Task: estimate the DFT-LDA result for wurtzite ZnO (+2% uniaxial strain parallel to [11̄00]).
Answer: wavenumber of the lowest-lying optical phonon at the Brillouin zone centre (negative if imaginary) 89.81 cm^-1

Task: estimate the BLYP result for GaP (P63mc) (on the lattice of InP).
Answer: wavenumber of the lowest-lying optical phonon at the Brillouin zone centre (negative if imaginary) 78.20 cm^-1

Task: estimate the GGA-PBE result for tetragonal PbTiO₃.
Answer: wavenumber of the lowest-lying optical phonon at the Brillouin zone centre (negative if imaginary) 94.90 cm^-1, direction-averaged optical dielectric constant 6.148 and orientationally averaged refractive index in the long-wavelength limit 2.480
In experiments on PbTiO3 (P4mm), the electronic permittivity is 7 (300 K) and the refractive index is 2.6977 (at 589 nm).

Task: estimate the GGA-PBE result for TlAlSSe (P4/mmm, tetragonal).
Answer: wavenumber of the lowest-lying optical phonon at the Brillouin zone centre (negative if imaginary) -206.6 cm^-1